First-principles data

Formula & Case & Method & Remark & Result \\
\hline
gas-phase dissociative ionization e⁻ + n-C4H10 → CH3CHCH2CH3 + H⁺ + 2 e⁻ & parent molecule: butane & r2SCAN-D4//ωB97X-D3(BJ) & - & thermodynamic threshold (T = 0 K) 17.50 eV \\
InGaZnO$_{4}$ in the amorphous phase & O atom (bonded to 2 In and 2 Ga; 3.98 Å from the defect) at interstitial H (charge -1; as a hydroxyl; nearest metals Ga at 2.4 Å, Zn at 2.6 Å, In at 2.8 Å, Ga at 3.1 Å and Zn at 3.3 Å) & LAK on r2SCAN geometries & such values missed their lab check; a learned potential made the glass; metals trap two of the electrons, and in HSE06 such forms are almost never as stable as charge +1; includes a lasting rearrangement of the glass & oxygen-17 quadrupolar coupling C_Q -1.62 MHz \\
the gas-phase reaction TiMeCl3 → TiCl3 + Me & - & a collision-limit estimate on ωB97M-V//PBE0-D3(BJ) & not checked against measurements & log₁₀ of the upper-bound high-pressure-limit rate coefficient in s⁻¹ at 200 °C -4.9; log₁₀ of the upper-bound high-pressure-limit rate coefficient in s⁻¹ at 300 °C -1.0; log₁₀ of the upper-bound high-pressure-limit rate coefficient in s⁻¹ at 400 °C 1.8 \\
TiO$_{2}$ in its rutile form & (001) film clamped to the lattice of MoO2, space group I-4, the ideal rutile cell's axes a ≤ b & PBEsol on r2SCAN+rVV10 geometries & not checked against measurements & average a-axis dynamical effective charge of titanium 4.95 e; average Born dynamical charge of Ti along b 4.95 e; average dynamical effective charge of titanium in the c direction 7.26 e; average a-axis dynamical effective charge of oxygen -2.47 e; average Born dynamical charge of O along b -2.47 e; average dynamical effective charge of oxygen in the c direction -3.63 e \\
one Pd adatom on unsupported graphene with a divacancy whose 4 edge carbons are replaced in alternation by N and O & - & rev-vdW-DF2 on r2SCAN+rVV10 geometries & the same calculation in r2SCAN+rVV10 missed its lab check; may not be converged & ΔE$_{TS}$ for atom permeation, referenced to the gas-phase atom -1.17 eV; energy at the through-sheet saddle point with respect to an adatom on the defect-free sheet 0.13 eV \\
gas-phase reaction Al(CH3CH(CH3)O)(CH3)2 + cyclo[OSiH2OSiH2OSiH2] → Al(OSiH2OSiH2OSiH2CH3)(CH3CH(CH3)O)(CH3) & second reactant: a molecular model of a siloxane ring of three Si; surface modeled: silica & ωB97X-D3(BJ) & the new group bends back onto the metal, which a surface may not allow & d(Al–C) of the broken bond in the product 3.97 Å; Mayer bond index for the cleaved Al-C bond in the product 0.00; Al-O distance in the product (new bond) 1.73 Å; Mayer bond order (MBO) of the newly formed Al–O bond in the product 1.00; Si-C distance in the product (new bond) 1.85 Å; Mayer bond order (MBO) of the newly formed Si–C bond in the product 1.17 \\
(0001) surface of α-quartz (SiO$_{2}$) with 9.7 geminal silanol groups per nm² & C atom (in CH2O; bonded to 2 H and O, and to O of the surface) of reacted HCHO (turned into CH3O2 (with OH from the slab, on Si)), coverage 0.70 per nm² & PBEsol ΔSCF on r2SCAN+rVV10 geometries & not checked against measurements; other products may be lower & C 1s photoelectron binding-energy shift ΔE$_{b}$, taking C bonded to 2 H and O in gaseous HCHO as zero -0.86 eV \\
gaseous GeH3I & name: iodogermane & CCSD(T)//ωB97X-D3(BJ) & not checked against measurements; probably a little low, as the bonds to iodine come out too short & anion vertical detachment energy 1.99 eV \\
SnFI$_{2}$ + I channel of gas-phase SnFI$_{3}$ dissociation & - & B2GP-PLYP-D3(BJ)//ωB97X-D3(BJ) & not checked against measurements & bond dissociation energy (BDE) at 0 K 2.35 eV \\
δ-Ni$_{2}$Si(100) slab in which one Si atom 0.6 Å below the Ni-terminated surface is replaced by Ti & axes b < a < c & rev-vdW-DF2 & this method missed its lab check on pure metals & segregation energy E$_{seg}$ with respect to the same type of site at a depth of 3.5 Å (negative if this site is favoured) 0.25 eV \\
amorphous indium zinc oxide with an atomic In:Zn ratio of 1:2 & O atom (of those within 4 Å) whose 1s level changes most at interstitial H (charge -1) & HSE06 ΔSCF on r2SCAN geometries & not checked against measurements; a learned potential made the glass; some sites may ionize in a larger cell; some sites aren't minima in HSE06; some sites include a lasting rearrangement of the glass; most sites probably have a lower form & 1σ of the O 1s CLS (N = 8 sites) 0.30 eV \\
H-covered Ge(110) & reaction SiH4(g) + H* → SiH3* + H2(g) (exchange with a surface group; the molecule's Si atom gives one of its own H atoms to the leaving group, and takes the surface's) at a surface Ge atom, 1.36 nm² cell & r2SCAN+rVV10 & not checked against measurements; a lower path may exist & activation energy from the adsorbed state 2.33 eV; E$_{TS}$ relative to separated reactants 2.21 eV; reverse barrier from the adsorbed products 2.47 eV; max(E$_{j}$ − E$_{i}$) over all states i and later states j of the reaction path, including the desorbed state 2.33 eV \\